Compound  Case  Theory  Remark  Segregation energy from a substitutional site in bulk Cu (negative if bound) (most stable site) [eV]
Cl segregated at the Σ5 (310)[001] symmetric tilt grain boundary in fcc Cu  1 solute atom per 0.81 nm²  RPBE  the same calculation in r2SCAN missed its lab check  -1.06